Calculated properties

According to ωB97M-V//ωB97X-D3(BJ), cleavage of free Ir(SiH₃)(CO)₃⁺ into Ir(CO)₃ and SiH₃ with the charge remaining on Ir(CO)₃ (remark: not checked against measurements) has a ΔE_diss(0 K) of 2.54 eV.
At the DFT-r2SCAN level, near-interface oxygen vacancy in a-SiO₂/a-InGaZnO₄, structural model 2 (1.8 Å into the amorphous SiO2 from interface 1, total charge 0, reaction: Si-Si + H2O → Si-OH + H-Si) (remark: one path at one site in one model; the bonds that change differ from those named; may include a change elsewhere in the stack; not checked against measurements) shows an energy of the initial state with respect to the neutral site plus free H₂O of -0.50 eV and a relative energy of the final state (zero: separated neutral site and H₂O gas molecule) of -2.77 eV.
According to r²SCAN+rVV10, substitutional Mo on the W site of freestanding single-layer Janus WSSe (2H phase) (remark: not checked against measurements) has a formation energy in the neutral charge state with bulk bcc Mo and bcc W as references of -0.35 eV.
At the DFT-PBEsol level, Mo-site La in the Mo(110)/a-SiO₂/Mo(110) junction enriched in O by 1.8 atoms/nm² (d = 1.6 Å from the electrode's outermost plane, interface 1, 6 Mo + 2 O coordination, 8.9×10¹³ cm^-2) (remark: one site in one model; the defect moves or rebonds away from this site) shows a Q_Bader(La) of 1.68 e.
At the DFT-r2SCAN level, Mg at the fcc Cu Σ17(410)[001] symmetric tilt grain boundary (segregation site: most compressed Cu, boundary area per solute atom = 0.79 nm²) (remark: this method missed its lab check) shows an impurity segregation energy with respect to the substitutional position in bulk Cu (negative = attractive) of 0.45 eV.
At the RPBE//rev-vdW-DF2 level, the surface step RuF₅* + H* ⟶ RuF₄* + HF* on RuSi(110) with the CsCl structure and mixed Ru/Si termination (remark: this method puts whole depositions too far uphill) shows a reaction energy with each species adsorbed separately of 0.31 eV.
According to DFT-r2SCAN, N on O's site next to a vacancy of Al in theta-Al2O3 in C2/m (in its lowest form at each charge) (remark: the supercell may bias an open shell's anisotropy; not checked against measurements) has a lowest diagonal component of the elastic dipole tensor in its principal axes, for charge state +1 and a Fermi level at the valence band edge (positive if it swells the crystal) of -4.2 eV, a middle principal elastic dipole moment at charge +1, Fermi level at VBM (sign convention: positive expands the crystal) of -1.4 eV and a maximum eigenvalue of the elastic dipole tensor P_ij for q = +1 and E_F = E_VBM (positive = expansive) of 12.7 eV.
According to DFT-HSE06, Si in place of C close to the boundary between the SiO₂ film and the 4H-SiC(11-20) substrate (3.7 Å into the 4H-SiC from interface 2, at a site bonded to 4 Si, Fermi level at the VBM of 4H-SiC, against Si and graphite) (remark: one site in one model; includes a wider rearrangement of the stack; not converged with the cell's size; not checked against measurements) has a defect formation energy in charge state +1 of 2.89 eV.